DFT results

We ran r2SCAN-D4//ωB97X-D3(BJ) on the gas-phase dissociative ionization e⁻ + SiF3(dmae) → SiF3 + dmae⁺ (rearranged) + 2 e⁻ (dmae: 2-dimethylaminoethoxo) (remark: not checked against measurements) and found that its reaction threshold energy from thermochemistry at 0 K is 10.31 eV. We ran DFT (r2SCAN) on interstitial Si in diamond cubic Si (space group Fd-3m) (charge -1, C2v symmetry) and found that its d(Si–Si) (shortest at the defect, 64-site supercell, one k-point) is 2.261 Å and its total spin moment m_spin is 1 μ_B. When Ru substituting for Y in yttrium aluminum nitride YAl₃N₄ (space group Cm) (ordered alloy) is calculated with DFT (r2SCAN) (remark: the spin is unsure), the number of unpaired electrons (q = +2) is 1, the number of unpaired electrons (q = +1) is 0.0, the number of unpaired electrons (q = 0) is 1, the local magnetic moment on the Ru atom in charge state +2, within its PAW sphere is 0.57 μ_B and the local magnetic moment on the Ru atom in charge state 0, within its PAW sphere is 0.67 μ_B. We ran LDA on r2SCAN+rVV10 geometries on wurtzite ZnO, 180° DW, (112̄0) wall plane, V_O at the wall (armchair IDB, q = +2, 1 defect per 116 Å² of wall, rigid planar wall motion) (remark: not checked against measurements; uncorrected for its images' field, which can attract the wall) and found that its activation energy for the domain wall to step through the defect (easier direction) is 0.729 eV, its barrier to the wall stepping through the defect in the less favourable direction is 0.729 eV, its maximum cumulative energy rise as the domain wall passes the defect, easier direction is 1.235 eV and its largest overall uphill energy for the domain wall to get past the defect, harder of the two directions is 1.235 eV. When Ti substituting for Hf in hafnium zirconium oxide HfZrO₄ (space group Pc) (polar orthorhombic phase, alternating Hf/Zr (001) layers, charge state 0) is calculated with DFT (r2SCAN), the Q_O (Bader, single atom at r = 1.9 Å from the defect centre) is -1.24 e, the mean Bader charge on 2 O atoms at 2.0 Å from the defect centre is -1.27 e, the mean Bader charge on 2 O atoms at 2.1 Å from the defect centre is -1.31 e, the Q_O (Bader, single atom at r = 2.2 Å from the defect centre) is -1.31 e, the Q_O (Bader, single atom at r = 2.4 Å from the defect centre) is -1.31 e and the Q_O (Bader, single atom at r = 3.3 Å from the defect centre) is -1.31 e. When Cl on C's site next to interstitial H in 4H-SiC (space group P63mc) (4H polytype, charge -1, spin 1/2, on the hexagonal site of C, about C1 symmetry, nucleus: Si with 4 C at 1.88 to 1.89 Å, 2.65 Å from the atom with the most spin) is calculated with hybrid DFT (HSE06) (remark: the isotropic part lacks core polarization), the ²⁹Si Fermi contact term is -31.6 MHz and the axial spin-dipolar term b of the ²⁹Si A-tensor (A∥ = a_iso + 2b) is -1.18 MHz. We ran HSE06 on r2SCAN geometries (VASP) on substitutional B on the Ga sublattice at an anti-phase boundary on (110) in gallium arsenide GaAs (space group F4̄3m) (after a lateral shift from the ideal structure, charge state 0) (remark: not checked against measurements; the reference site may not be converged) and found that its segregation energy at the site closest to the fault plane (negative = bound) is -0.250 eV. We ran r2SCAN+rVV10 on the reaction Si-O + H2O → Si-OH + H-O of one molecule with one Si-O bond in amorphous SiOₓ with x = 1.75 (modelled as Si40O70) (at one 1.64 Å bond picked for a low transition state and for a low product, with the attacked Si bonded to 3 O and 1 Si, and the leaving O to 2 Si at an angle of 139° to the bond) (remark: this method missed its lab check on reaction energies; the glass is a bond-switching model) and found that its reaction free energy (25 °C, 1 bar of each gas) is -0.17 eV, its reaction free energy (400 °C, 1 bar of each gas) is 0.43 eV and its reaction free energy (900 °C, 1 bar of each gas) is 1.19 eV. We ran LAK on r2SCAN geometries on an O atom (bonded to 1 In, 1 Ga and 1 Zn; 3.13 Å from the defect) at an O vacancy (charge 0; the missing O was bonded to 1 Ga and 2 Zn; nearest metals Ga at 1.5 Å, Zn at 1.6 Å, Zn at 1.7 Å, Zn at 3.2 Å and Ga at 3.3 Å) in amorphous mixed oxide of indium, gallium and zinc in the atomic proportions 1:1:2 (remark: such values missed their lab check; a learned potential made the glass) and found that its electric quadrupole coupling constant C_Q of the O-17 nucleus is 5.38 MHz. We ran rev-vdW-DF2 on In_S point defect in suspended monolayer 2H-WS₂ (remark: such values missed their lab check) and found that its ε(+/0) − Ev is 0.62 eV, its Ec − ε(+/0) is 1.25 eV, its ε(+1/0) − E_vac is -5.31 eV, its ε(0/-) − Ev is 1.70 eV, its Ec − ε(0/-) is 0.17 eV and its ε(0/-1) − E_vac is -4.23 eV. When the reaction Al* + F* + H(Me2amd)(g) → Al(Me2amd)* + HF(g) (Me2amd = N,N'-dimethylacetamidinate) at a top Al atom (originally bonded to 3 F and 3 O) on fluorinated alpha-Al₂O₃(0001), 10.2 F/nm² (rebuilt surface, 1.37 nm² simulation cell) is calculated with r2SCAN+rVV10 (remark: not checked against measurements; the starting site has a lower form; the surface has many rebuilt forms, and lower ones may exist), the ligand uptake energy (negative = exothermic) is -1.15 eV. When the gas-phase dissociation Zr(NH2)2(NMe2)⁺ → Zr(NH2)(NMe2)⁺ + NH2 is calculated with ωB97M-V//ωB97X-D3(BJ) (remark: not checked against measurements), the dissociation energy (T = 0 K) is 4.65 eV. We ran RPBE//rev-vdW-DF2 on the CHNH₂* fragmentation step giving NH₂* + CH* on an IrAl(110) slab with an Al/Ir mixed termination (remark: not checked against measurements) and found that its energy of reaction with all species adsorbed separately is 0.42 eV. When the bcc Mo(110) / 3 atomic planes of Ta-terminated rock-salt TaN(111) / bcc W(110) junction (films in order from the bottom, supercell of 6/5/6 surface cells, strained ≤ 1.1% to match, close-packed rows of each film at 19° then 19° to those of the film below) is calculated with PBEsol + Landauer transport (remark: the same calculation in r2SCAN missed its lab check on sharp joins of pure metals; an idealized interface), the resistance–area product (RA) is 1.94 fΩ m², the electron reflection coefficient R (mean), bottom Mo side incidence is 71.8 %, the R̄ (incident from top W) is 61.8 % and the Landauer conductance per unit cross-sectional area is 0.3441 ×10¹⁵ S/m². When an O atom (bonded to 1 Ga and 2 Zn; 2.67 Å from the defect) at an O vacancy (charge 0; the missing O was bonded to 1 In and 3 Zn; nearest metals Zn at 1.8 Å, In at 1.9 Å, Zn at 2.3 Å and Zn at 2.7 Å) in a-InGaZnO₄ at a low density of 5.24 g/cm³ is calculated with LAK on r2SCAN geometries (remark: such values missed their lab check; a learned potential made the glass), the electric quadrupole coupling constant C_Q of the O-17 nucleus is 4.89 MHz. When the band of the antisymmetric deformation of CH3 bonded to N (the lower in wavenumber of 2 such; one mode per cell) at the reacting site after the step O-Hf(C5H5)(NMe2)2* → O-HfH(C5H5)(NMe2)* + MeN=CH2 (earlier: HfCp(NMe2)3 binds at O-H and loses NMe2 as HNMe2) on (101) surface of α-cristobalite SiO₂ with 4.9 Q³ silanols/nm² (cell area 1.6 nm²) is calculated with DFT (PBEsol) (remark: not checked against measurements; the product may have lower forms), the IIR per cell (E ⊥ surface) is 0.4 km/mol.